Formula  Case  Theory  Remark  Result
vacuum-separated Hf0.5Zr0.5O2 (001) slab containing 6 cation planes and constructed from the non-centrosymmetric orthorhombic structure (space group Pca2_1)  polar axis: c, cation order: alternating Hf/Zr planes, H2O uptake per face: 1 per 26 Å² cell, face labels: by as-cut polarization  r2SCAN+rVV10  this method missed its lab check; the film left that phase as it relaxed, and what it became depends on the search; rough, as the bare film leaves this phase  energy change from the bare film (per H2O taken up, negative if favorable) -1.955 eV
free-standing (100) slab of tetragonal (P42/nmc) HfO2 with 8 cation layers  indices for (a, b, c) = (3.6, 3.6, 5.2) Å, 3 H2O(ads) per 37 Å² on each side  LDA on r2SCAN+rVV10 geometries  the same calculation in r2SCAN+rVV10 missed its lab check; it may have no barrier to the lower form; rough, as the bare film leaves this phase; only metastable  energy change from the bare film (per H2O taken up, negative if favorable) -1.553 eV
a free-standing (011) film of 8 cation layers cut from polar orthorhombic (Pca21) ZrO2  polar axis c, with 3 × (O replaced by NH) on each face per 38 Å² cell  r2SCAN+rVV10  not checked against measurements; includes the effect of the field from its faces' net charge; it may have no barrier to the lower form; rough, as the bare film leaves this phase; only metastable  energy change from the bare film (per O replaced by NH, taking up NH3 and giving off H2O, negative if favorable) 1.269 eV